DFT results

According to r²SCAN on HSE06 geometries, a Pd substitutional on Si (Pd_Si) in 4H-CSi (4H polytype, charge -2, spin 1, on the hexagonal site of Si, about C3v symmetry, nucleus: C with 3 Si at 1.81 to 1.83 Å and 1 Pd at 2.09 Å, 2.09 Å from the atom with the most spin, mean of 3 alike) (remark: the ground state is unsure) has a ∫(ρ↑ − ρ↓) dV over the atom's Voronoi cell of 0.243 electrons.
According to r²SCAN on HSE06 geometries, a N–Sn defect pair (N_O–Sn_Hf) in monoclinic HfO₂ (charge +2, spin 1/2, on the O site with 3 Hf at a mean 2.08 Å, about C1 symmetry, nucleus: Hf with 7 O at 2.03 to 2.25 Å, 3.08 Å from the atom with the most spin) has a ∫(ρ↑ − ρ↓) dV over the atom's Voronoi cell of 0.011 electrons.
According to DD-PBE0 on HSE06 geometries, W at a substitutional site (W_Si) in Si (charge -1, spin 1/2, about D2d symmetry, nucleus: Si with 4 Si at 2.35 to 2.36 Å, 7.71 Å from the atom with the most spin, mean of 4 alike) has a ∫(ρ↑ − ρ↓) dV over the atom's Voronoi cell of 0.002 electrons.